Calculated properties

PET-MAD-S 1.6 (machine-learned potential) run on ordered In0.75Ga0.25P [Cm, no. 8], under uniaxial strain of +0.5% in the [001] direction finished: volume = 24.3 Å³/atom
HSE06@PBE run on HfSi2O6 [C2, no. 5] finished: calculated band gap = 6.75 eV
optB86b-vdW run on PtNiSi2 [Pmc21, no. 26], pressurized to 15 GPa finished: volume = 12.7 Å³/atom
r2SCAN run on Hg4PbSiP4 [Amm2, no. 38] (remark: doubtful: the cell's symmetry or starting geometry may have kept it from a lower structure) finished: density of states within about 0.2 eV of the Fermi level = 0.287 states/eV per atom